We ran transition-state theory on ωB97M-V//r²SCAN+rVV10 on the reaction Ru(EtCp)2 → Ru(EtCp)* + EtCp* (opening one of the surface's Si-N bonds; Ru(EtCp)2 = bis(ethylcyclopentadienyl)ruthenium) on F/NH-terminated amorphous Si₃N₄ (4.3 F nm⁻², 4.3 NH nm⁻²) (1.16 nm² cell, gas at 10 Pa) (remark: r2SCAN+rVV10 missed its lab check on sticking probabilities; crowded by its periodic images; its edge-sharing tetrahedra may be unusually reactive; one patch of a glass that a learned potential made; the slab has a lower form; with estimated vibrations) and found that its log10 of the rate constant of the reaction from the adsorbed state in s⁻¹ (250 °C) is -16.7. When the reaction O-H* + Hf(MeCp)2Me(OMe) → O-Hf(MeCp)2(OMe)* + CH4 (Hf(MeCp)2Me(OMe) = methoxo(methyl)bis(methylcyclopentadienyl)hafnium) on a-SiO₂ in the dried state (surface concentration of free OH: 1.4/nm²) with Si sites that are strained and exposed (1.45 nm² cell) is calculated with rev-vdW-DF2//r²SCAN+rVV10 (remark: r2SCAN+rVV10 missed its lab check on barriers; one patch of a glass that a learned potential made; the slab has a lower form), the activation barrier (from the adsorbed state) is 1.60 eV and the transition-state energy (relative to the separated reactants) is -0.22 eV. When bis(acetylacetonato)dioxomolybdenum adsorbed on amorphous Al2O3 with 7.2 OH per nm² (2.22 nm² cell) is calculated with ωB97M-V//r²SCAN+rVV10 (remark: not checked against measurements; includes a surface proton's move; one patch of a glass that a learned potential made; the slab has a lower form), the molecular adsorption energy (negative if bound) is -2.09 eV. When an inhibitor layer of 1,3-diisopropylimidazol-2-ylidene (bound by IiPr → C9H15N2* + ½ H2) on TiN(100) (clean surface) (1.78 nm² cell) is calculated with rev-vdW-DF2//r²SCAN+rVV10 (remark: r2SCAN+rVV10 missed its lab check on layers' densities and losses; its electronic state is in doubt), the reaction energy per added molecule (from 0 to 0.6 per nm²) is -1.26 eV. When the reaction O-H* + HfCpCl3 → O-Hf(C5H5)Cl2* + HCl (HfCpCl3 = trichloro(cyclopentadienyl)hafnium) at a full inhibitor layer of acetic acid (bound by AcOH + OH* → C2H3O2* + H2O; 6.7 per nm²), less one molecule per cell, on amorphous HfO2 with 6.7 OH per nm² (1.19 nm² cell, gas at 10 Pa) is calculated with transition-state theory on optB88-vdW//r²SCAN+rVV10 (remark: not checked against measurements; a surface atom is drawn up, over an unknown barrier; from a constrained structure, not a true saddle; one patch of a glass that a learned potential made; with estimated vibrations), the log10 of the net rate per site in s⁻¹, ignoring competing reactions (150 °C) is -16.1, the log10 of the net rate per site in s⁻¹, ignoring competing reactions (250 °C) is -13.1 and the log10 of the net rate per site in s⁻¹, ignoring competing reactions (350 °C) is -11.4. We ran transition-state theory on rev-vdW-DF2//r²SCAN+rVV10 on tetrakis(dimethylamido)hafnium adsorbed on a full inhibitor layer of 1,3-diisopropylimidazol-2-ylidene (bound by IiPr → C9H15N2* + ½ H2; 1.9 per nm²) on clean Ru(0001) surface (1.57 nm² cell) (remark: not checked against measurements; with estimated vibrations) and found that its log10 of the rate constant of molecular desorption in s⁻¹ (150 °C) is 12.8. When the reaction [C6H6N]* + Ir(MeCp)(chd) → MeCp* + [C6H6N]Ir(chd) (Ir(MeCp)(chd) = (1,3-cyclohexadiene)(methylcyclopentadienyl)iridium) at a full inhibitor layer of aniline (bound by aniline → C6H6N* + ½ H2; 5.4 per nm²) on clean Cu(111) surface (1.48 nm² cell) is calculated with r²SCAN+rVV10 (remark: not checked against measurements; a surface atom is drawn up, over an unknown barrier; an inhibitor lifts off the surface, over an unknown barrier; from a constrained structure, not a true saddle), the transition-state energy (relative to the separated reactants) is 3.32 eV and the activation barrier (from the adsorbed state) is 3.83 eV. We ran transition-state theory on optB88-vdW//r²SCAN+rVV10 on bis(ethylcyclopentadienyl)ruthenium adsorbed on a full inhibitor layer of butanethiol (bound by BuSH → C4H9S* + ½ H2; 6.1 per nm²), less one molecule per cell, on clean W(110) surface (1.48 nm² cell, gas at 10 Pa) (remark: not checked against measurements; the reference layer relaxed to a lower form; with estimated vibrations) and found that its log10 of the equilibrium fractional coverage by the intact molecule, ignoring reactions (250 °C) is -7.6. When the reaction Hf(NMe2)4 → C8H23HfN4* + H* (by C-H scission; Hf(NMe2)4 = tetrakis(dimethylamido)hafnium) at a full inhibitor layer of butylphosphonic acid (bound by BuPO3H2 → PC4H10O3* + H*; 3.8 per nm²) on bare TiSi₂(001) in the C54 phase (1.57 nm² cell, gas at 10 Pa) is calculated with transition-state theory on r²SCAN+rVV10 (remark: not checked against measurements; an unconfirmed saddle; assumes that the H is carried off; the slab has a lower form; with estimated vibrations), the log10 of the net rate per site in s⁻¹, ignoring competing reactions (150 °C) is -13.6, the log10 of the net rate per site in s⁻¹, ignoring competing reactions (250 °C) is -12.4 and the log10 of the net rate per site in s⁻¹, ignoring competing reactions (350 °C) is -11.5. We ran transition-state theory on r²SCAN+rVV10 on the reaction Ru(EtCp)2 → C14H17Ru* + H* (by C-H scission; Ru(EtCp)2 = bis(ethylcyclopentadienyl)ruthenium) at a full inhibitor layer of aniline (bound by aniline → C6H6N* + H*; 2.7 per nm²), less one molecule per cell, on bare NiSi(010) slab cut from the Pnma cell with b as its shortest edge (1.13 nm² cell, gas at 10 Pa) (remark: not checked against measurements; assumes that the H is carried off; crowded by its periodic images; the slab has a lower form; with estimated vibrations) and found that its log10 of the net rate per site in s⁻¹, ignoring competing reactions (150 °C) is -2.7, its log10 of the net rate per site in s⁻¹, ignoring competing reactions (250 °C) is -2.3 and its log10 of the net rate per site in s⁻¹, ignoring competing reactions (350 °C) is -2.2.